Crystal & System & Functional & Remark & Result \\
\hline
NiCl2 + H2 → NiH2Cl2 (gas phase, oxidative addition) & - & ωB97M-V//ωB97X-D3(BJ) & this method missed its lab check on transition metals' reaction enthalpies; a species has a lower, rearranged form; a species is a high-lying quintet, not what would really form & H(products) − H(reactants) at 298 K 404.9 kJ mol⁻¹; ΔrG(100 °C, 1 bar) 431.0 kJ mol⁻¹; ΔrG(200 °C, 1 bar) 437.7 kJ mol⁻¹; ΔrG(300 °C, 1 bar) 444.2 kJ mol⁻¹; ΔrG(400 °C, 1 bar) 450.5 kJ mol⁻¹ \\
the gas-phase reaction Hf(vinyl)Cl3 → HfHCl3 + C2H2 & - & CCSD(T)//PBE0-D3(BJ) & not checked against measurements & molar enthalpy of reaction, Δ_rH_m, at 298 K 187.2 kJ mol⁻¹ \\
the gas-phase reaction Rh(EtCp)(chd) → Rh(chd) + EtCp & chd: 1,3-cyclohexadiene & ωB97M(2)//PBE0-D3(BJ) & not checked against measurements; far from the other functionals; a structure keeps a stray imaginary mode & 298 K enthalpy of reaction 488.2 kJ mol⁻¹ \\
the gas-phase reaction Ir(CH2CHCH2)(CO)3 → Ir(CH2CHCH2)(CO)2 + CO & - & r²SCAN-D4//PBE0-D3(BJ) & not checked against measurements & 298 K enthalpy of reaction 92.9 kJ mol⁻¹ \\
gas-phase reaction Al(acac)I2 → Al(acac)I + I & acac: acetylacetonate & RPBE//PBE0-D3(BJ) & not checked against measurements & 298 K enthalpy of reaction 316.9 kJ mol⁻¹ \\
VOCl3 + Si2H6 → VO(SiH3)Cl2 + SiH3Cl (silylation, gas phase) & - & PBE0-D3(BJ)//ωB97X-D3(BJ) & not checked against measurements; a species has a lower, rearranged form & H(products) − H(reactants) at 298 K 20.6 kJ mol⁻¹ \\
gas-phase reaction SeH(NEt2) → Se + HNEt2 & - & ωB97M-V//PBE0-D3(BJ) & not checked against measurements & molar enthalpy of reaction, Δ_rH_m, at 298 K 116.7 kJ mol⁻¹; free energy change ΔG for the reaction at 298 K, 1 bar 77 kJ mol⁻¹; free energy change ΔG for the reaction at 500 K, 1 bar 51 kJ mol⁻¹; free energy change ΔG for the reaction at 700 K, 1 bar 24 kJ mol⁻¹ \\
gas-phase reaction GaMe2(OMe) → GaHMe2 + HCHO & - & PBE0-D3(BJ) & not checked against measurements & molar enthalpy of reaction, Δ_rH_m, at 298 K 162.6 kJ mol⁻¹; reaction entropy ΔSr (298 K, 1 bar) 149 J/(mol K) \\
gas-phase reaction Cu(iPr-amd) → Cu(CH3) + CH3CH(CH3)NC(CH3)NCHCH3 & iPr-amd: N,N'-diisopropylacetamidinate & optB88-vdW//PBE0-D3(BJ) & not checked against measurements & 298 K enthalpy of reaction 103.2 kJ mol⁻¹ \\
ligand-exchange pathway from SiCl(CH3)3 + SiH2Cl2 to SiCl2(CH3)2 + SiH2ClCH3 in the gas phase & - & PBE0-D3(BJ)//ωB97X-D3(BJ) & not checked against measurements & H(products) − H(reactants) at 298 K -12.9 kJ mol⁻¹ \\
gas-phase reaction Ta(CH3O)5 → TaH(CH3O)4 + HCHO & - & r²SCAN-D4//PBE0-D3(BJ) & not checked against measurements & 298 K enthalpy of reaction 223.5 kJ mol⁻¹ \\
gas-phase reaction Al(iPr-amd)I2 → Al(CH3)I2 + CH3CH(CH3)NC(CH3)NCHCH3 & iPr-amd: N,N'-diisopropylacetamidinate & r²SCAN-D4//PBE0-D3(BJ) & not checked against measurements & 298 K enthalpy of reaction 286.7 kJ mol⁻¹ \\